1. Zn3Ge5 (space group R-3m): MACE-MPA-0 (machine-learned potential) (remark: doubtful: it relaxed to a cell whose proportions differ from the given one's by over 8%) elastic constant C11 65.75 GPa, elastic constant C12 55.28 GPa, elastic constant C13 57.68 GPa, elastic constant C33 74.44 GPa, elastic constant C44 25.37 GPa